Calculated properties

PET-OMat-S (machine-learned potential) gives trigonal LaYCu2Si2 (lanthanum yttrium copper silicide) [P-3m1] a c44 of 56.57 GPa, a Poisson's ratio (Voigt–Reuss–Hill average) of 0.249, a polycrystalline P-wave velocity of 5.248 km s⁻¹, a vt (polycrystal) of 3.033 km s⁻¹ and a θD from the mean sound velocity of 369.9 K. SevenNet-0 (machine-learned potential) gives Ti4InGeC2 [P-6m2] a c44 of 59.38 GPa, a Poisson's ratio (Voigt–Reuss–Hill average) of 0.311, a polycrystalline P-wave velocity of 6.053 km s⁻¹, a vt (polycrystal) of 3.173 km s⁻¹ and a θD from the mean sound velocity of 435.0 K. MACE-MPA-0 (machine-learned potential) predicts that trigonal ScHf3C2S2 [P3m1] has a c44 of 102.7 GPa, a Poisson's ratio (Voigt–Reuss–Hill average) of 0.224, a polycrystalline P-wave velocity of 5.774 km s⁻¹, a vt (polycrystal) of 3.442 km s⁻¹ and a θD from the mean sound velocity of 460.3 K. MACE-MPA-0 (machine-learned potential) predicts that trigonal CrTiHfN3 (chromium titanium hafnium nitride) [P3m1] (remark: not the ground state) has a c44 of 122.5 GPa, a Poisson's ratio (Voigt–Reuss–Hill average) of 0.296, a polycrystalline P-wave velocity of 6.640 km s⁻¹, a vt (polycrystal) of 3.573 km s⁻¹ and a θD from the mean sound velocity of 555.4 K. SevenNet-0 (machine-learned potential) gives tetragonal Nb-Mo compound Nb5Mo3 [P4/mmm] a c44 of 20.31 GPa, a Poisson's ratio (Voigt–Reuss–Hill average) of 0.442, a polycrystalline P-wave velocity of 5.280 km s⁻¹, a vt (polycrystal) of 1.700 km s⁻¹ and a θD from the mean sound velocity of 222.5 K. SevenNet-l3i5 (machine-learned potential) gives rhombohedral Fe-Ir-Pd compound FeIr2Pd [R-3m] a c44 of 52.14 GPa, a Poisson's ratio (Voigt–Reuss–Hill average) of 0.354, a polycrystalline P-wave velocity of 4.775 km s⁻¹, a vt (polycrystal) of 2.272 km s⁻¹ and a θD from the mean sound velocity of 315.9 K. PET-OMat-S (machine-learned potential) predicts that tetragonal Nb-Ni compound NbNi [P4/mmm] has a c44 of 100.5 GPa, a Poisson's ratio (Voigt–Reuss–Hill average) of 0.366, a polycrystalline P-wave velocity of 5.320 km s⁻¹, a vt (polycrystal) of 2.444 km s⁻¹ and a θD from the mean sound velocity of 337.2 K. PET-OMat-S (machine-learned potential) predicts that BaGaAlTe4 [P4/nbm] has a c44 of 12.46 GPa, a Poisson's ratio (Voigt–Reuss–Hill average) of 0.243, a polycrystalline P-wave velocity of 2.670 km s⁻¹, a vt (polycrystal) of 1.555 km s⁻¹ and a θD from the mean sound velocity of 155.0 K. PET-OMat-S (machine-learned potential) gives tetragonal Nb3Ge2 (niobium germanide) [P4/mbm] a c44 of 97.21 GPa, a Poisson's ratio (Voigt–Reuss–Hill average) of 0.339, a polycrystalline P-wave velocity of 5.578 km s⁻¹, a vt (polycrystal) of 2.751 km s⁻¹ and a θD from the mean sound velocity of 357.5 K. MACE-MPA-0+D3(BJ) (machine-learned potential) predicts that rhombohedral Li2SeI6 [R-3] has a c44 of 5.86 GPa and a Poisson's ratio (Voigt–Reuss–Hill average) of 0.275. PET-OMAD-S (machine-learned potential) predicts that trigonal HfTi2MoN4 (hafnium titanium molybdenum nitride) [P-3m1] has a c44 of 169.7 GPa, a Poisson's ratio (Voigt–Reuss–Hill average) of 0.255, a polycrystalline P-wave velocity of 7.482 km s⁻¹, a vt (polycrystal) of 4.291 km s⁻¹ and a θD from the mean sound velocity of 655.6 K. PET-MAD-S 1.6 (machine-learned potential) gives tetragonal Zr2Ge (zirconium germanide) [P4/nmm] a c44 of 48.68 GPa and a Poisson's ratio (Voigt–Reuss–Hill average) of 0.334. PET-OMAD-S (machine-learned potential) gives Zr4AuIn3 [P4/mmm] a c44 of 78.30 GPa, a Poisson's ratio (Voigt–Reuss–Hill average) of 0.305, a polycrystalline P-wave velocity of 4.236 km s⁻¹, a vt (polycrystal) of 2.245 km s⁻¹ and a θD from the mean sound velocity of 272.4 K. SevenNet-l3i5 (machine-learned potential) gives MnFeCo2 [I-4m2] a c44 of 188.7 GPa and a Poisson's ratio (Voigt–Reuss–Hill average) of 0.265. PET-OMat-S (machine-learned potential) predicts that tetragonal Ni-Cu-In compound NiCuIn4 [P4/mmm] has a c44 of 26.76 GPa, a Poisson's ratio (Voigt–Reuss–Hill average) of 0.301, a polycrystalline P-wave velocity of 3.572 km s⁻¹, a vt (polycrystal) of 1.907 km s⁻¹ and a θD from the mean sound velocity of 230.7 K. PBEsol gives HgMgSe2 [I-42d] a c44 of 21.13 GPa, a Poisson's ratio (Voigt–Reuss–Hill average) of 0.366, a polycrystalline P-wave velocity of 3.436 km s⁻¹, a vt (polycrystal) of 1.577 km s⁻¹ and a θD from the mean sound velocity of 175.3 K.